[r²SCAN+SOC] SrNb2Au2 (space group I4/mmm, no. 139): enthalpy of formation = -0.10 eV/atom